According to PBEsol, Al3GaP2AsSb (Pmm2, orthorhombic) has a computed E_gap of 0.52 eV. According to HSE06, CsNbO3 (R3m, rhombohedral) has a computed E_gap of 4.80 eV.